Task: estimate the r²SCAN+rVV10 result for CaNb2O4(010) [Pbcm] with a BiTaO4(010) [Pnna] overlayer.
Answer: ideal work of separation (W_sep) 2.39 J/m², shortest nearest-neighbour distance across the interface 2.22 Å and interfacial dipole energy -0.0587 eV